DFT results

CuGa₂(SeO₃)₄ (P2₁/c, no. 14) by r²SCAN+U+rVV10 → mean Bader effective charge QB of Cu 1.29 e, mean Bader effective charge QB of Ga 2.06 e, mean Bader effective charge QB of Se 2.10 e, mean Bader effective charge QB of O -1.15 e
tetragonal Bi₄Ti₃O₁₂ by r2SCAN → mean Bader effective charge QB of Bi 2.00 e, mean Bader effective charge QB of Ti 2.33 e, mean Bader effective charge QB of O -1.25 e
YMn₃Ge₂ (C2/m, no. 12) by r2SCAN → mean Bader effective charge QB of Y 1.68 e, mean Bader effective charge QB of Mn 0.28 e, mean Bader effective charge QB of Ge -1.27 e
Ca₂Mn₇P₄ (Pmn2₁, no. 31) by r2SCAN → mean Bader effective charge QB of Ca 1.37 e, mean Bader effective charge QB of Mn 0.47 e, mean Bader effective charge QB of P -1.51 e
Y₂Ag₂USe₆ (P1̄, no. 2) by r²SCAN+rVV10 → mean Bader effective charge QB of Ag 0.37 e, mean Bader effective charge QB of Y 1.96 e, mean Bader effective charge QB of U 1.97 e, mean Bader effective charge QB of Se -1.10 e
Mg₆Pd₂Cu (P3̄m1, no. 164) by r2SCAN → mean Bader effective charge QB of Mg 1.45 e, mean Bader effective charge QB of Pd -3.54 e, mean Bader effective charge QB of Cu -1.62 e
Cs2NaFeF6 (Fm-3m) by r²SCAN+U → mean Bader effective charge QB of Cs 0.92 e, mean Bader effective charge QB of Na 0.92 e, mean Bader effective charge QB of Fe 2.12 e, mean Bader effective charge QB of F -0.81 e
YCuSn₂ (P4/nmm, no. 129) by r2SCAN → mean Bader effective charge QB of Y 1.60 e, mean Bader effective charge QB of Cu -0.45 e, mean Bader effective charge QB of Sn -0.57 e
Li2Sc2USe6 (C2/m) by r2SCAN → mean Bader effective charge QB of Li 0.91 e, mean Bader effective charge QB of Sc 1.81 e, mean Bader effective charge QB of U 1.99 e, mean Bader effective charge QB of Se -1.24 e
SmCoSi (P4/nmm, no. 129) by r2SCAN → mean Bader effective charge QB of Sm 1.33 e, mean Bader effective charge QB of Co -0.56 e, mean Bader effective charge QB of Si -0.77 e
CaRh₂PdB (P4/mmm, no. 123) by r2SCAN → mean Bader effective charge QB of Ca 1.35 e, mean Bader effective charge QB of Rh -0.45 e, mean Bader effective charge QB of Pd -0.40 e, mean Bader effective charge QB of B -0.05 e
Ba₂CaMoO₆ (C2/m, no. 12) by r2SCAN → mean Bader effective charge QB of Ba 1.60 e, mean Bader effective charge QB of Ca 1.57 e, mean Bader effective charge QB of Mo 2.88 e, mean Bader effective charge QB of O -1.27 e
Y₃C₅ (P4/mmm, no. 123) by r2SCAN → mean Bader effective charge QB of Y 1.86 e, mean Bader effective charge QB of C -1.12 e
Fr₃RbTe₂ (P4̄m2, no. 115) by r²SCAN+rVV10 → mean Bader effective charge QB of Fr 0.72 e, mean Bader effective charge QB of Rb 0.78 e, mean Bader effective charge QB of Te -1.47 e
SrScBi₃ (Pbcm, no. 57) by r²SCAN+rVV10 → mean Bader effective charge QB of Sr 1.38 e, mean Bader effective charge QB of Sc 1.46 e, mean Bader effective charge QB of Bi -0.95 e
TaAl₃ (I4/mmm, no. 139) by r2SCAN → mean Bader effective charge QB of Ta -1.19 e, mean Bader effective charge QB of Al 0.40 e